| Formula | Space group | Case | observed | Method | Remark | Result |
|---|---|---|---|---|---|---|
| Ag2CuAl2 | R3m | (11-20) surface, 5.7 Å film | - | r2SCAN+rVV10 | - | WF 4.32 eV |
| Y₃MnAl₃Si₂ (101̄0) surface | P6̄2m | 11.8 Å thick film | - | HSE06 | not the ground state | computed VBM–CBM gap 0.00 eV |
| MoSTe | - | substitutional W on the Mo site (8-fold site) in a sheet, 1 of 12 replaced | - | HISS | - | electron affinity χ 3.86 eV |
| Y₂ZnAl | P4/mmm | neutral Y vacancy, 32-site supercell | - | vdW-DF2 | - | density of states N(E) averaged over approximately EF ± 0.4 eV 0.742 states/eV per atom |
| Ca₂RhZn₃ | - | (101̄0) thin film, approximately 9 Å thick, indexed in the ordered unit cell, with Y on the outermost Ca sites | - | r²SCAN | - | WF 3.01 eV |
| Ti4C2PSe | P-6m2 | neutral Ti vacancy (site 1 of 2), 32-atom cell, from the pure elements | - | HSE06 | doubtful: it includes the strain energy of another functional's geometry | energy of formation 4.60 eV |
| MoW₃S₄Se₄ | Pm | - | - | r2SCAN+D3(BJ) | - | optical transition energy (median) 4.355 eV; ΔE_mix vs. Pnnm WSSe and Pnnm MoSSe -1.127 meV per atom |
| Y₄InSnC₂ | P6̄m2 | substitutional Pb on the In site, 1 of 4 replaced | - | r²SCAN | - | unit-cell edge length a 3.632 Å; lattice constant c 15.94 Å; average bond length at the dopant site (12 nearest neighbors) 3.530 Å; ΔV_atom/V_atom 0.128 % |
| LiScSi₂O₆ pyroxene (001) surface | C2/c | 7.5 Å thick film | - | r²SCAN | - | ionization potential (IP) 6.12 eV |
| RhPtAg | P4/nmm | substitutional Cu on the Ag site, 25% Cu-doped | - | r²SCAN | - | density of states N(E) averaged over approximately EF ± 0.4 eV 0.894 states/eV per atom |
| Ir₂Cu₃Al₃ (112̄0) surface | P3m1 | 10.4 Å thick film | - | HISS | - | WF 4.69 eV |
| Cd2SSe | Pmmn | (010) surface, 11.0 Å film | - | HSE06 | - | computed VBM–CBM gap 0.87 eV |
| WMo₃Se₈ | Imm2 | neutral Se vacancy (site 2 of 4), 24-site supercell | - | HSE06 | - | computed maximum bandgap in the neighbourhood of the Fermi energy 0.625 eV; computed HOMO-LUMO energy gap ΔEHL 0.625 eV |
| In4Ga3Sb7 | Cm | Ge substituting for In (site 1 of 4), 1 in 12 | - | r2SCAN+D3(BJ)-ATM | - | computed HOMO-LUMO energy gap ΔEHL 0.000 eV |
| BaIrGeO6 | P312 | (11-20) surface, 7.7 Å film | - | r²SCAN | not the ground state; doubtful | net magnetization 0.19 Bohr magnetons per atom |
| CoFe | Pm-3m | - | saturation moment per atom = 2.5 μB (0 K) | TM | - | net magnetization 2.28 Bohr magnetons per atom |
| WMo₃S₄Se₂Te₂ | P3m1 | neutral Mo vacancy (next to 6 Te), 36-atom supercell, elemental reference states | - | vdW-DF2 | doubtful: it includes the strain energy of another functional's geometry | energy of formation 0.85 eV |
| BaFeCoP₂ | I4̄m2 | - | - | PET-OMat-S (machine-learned potential) | without LO-TO splitting | maximum zone-center phonon frequency (no LO-TO splitting) 461 cm⁻¹ |
| W₂Co₃CuNi₂ | C2 | - | - | SevenNet-0 (machine-learned potential) | doubtful: it relaxed to a cell whose proportions differ from the given one's by over 8% | arithmetic mean of the Voigt and Reuss shear moduli 58.60 GPa; polycrystalline Young's modulus (Hill) 163.5 GPa; highest Γ-point phonon frequency of the simulation cell 306.8 cm⁻¹; ΔE_mix vs. R32 W₂Co₃Ni₃ and R32 W₂Co₃Cu₃ 0.364 meV per atom; Poisson's ratio (Hill) 0.395; polycrystalline longitudinal sound velocity 5.227 km/s |
| Pd4Ag | Immm | (001) surface, 20.8 Å film | - | r²SCAN | - | mean nearest-neighbour distance 2.729 Å; film thickness (nucleus to nucleus) 19.34 Å; shortest interatomic contact 2.697 Å |
| Fr9Bi2Sb | Immm | - | - | OFR2 | - | density of states N(E) averaged over approximately EF ± 0.4 eV 0.671 states/eV per atom |
| SiSSe | C2/m | substitutional As on the S site, 10% As-doped | - | optB86b-vdW | - | total spin moment ms of the cell 1 μB; largest atomic spin magnetic moment 0.333 μB |
| Cs2UI6 | P-3m1 | (10-10) surface, 7.1 Å film | - | PBEsol | doubtful | density of states N(E) averaged over approximately EF ± 0.2 eV 1.229 states/eV per atom; spin polarization around the Fermi energy 100 % |
| VPd₅Au₂ | I4/mmm | neutral vanadium vacancy, 32-site supercell | - | PBEsol | doubtful: it relaxed to a cell whose proportions differ from the given one's by over 8% | density of states N(E) averaged over approximately EF ± 0.4 eV 0.880 states/eV per atom |